Computed values

Q: What does rVV10 give for C49 TiSi2 [Cmcm]?
A: The density of states within about 0.2 eV of the Fermi energy is 0.272 states/eV per atom.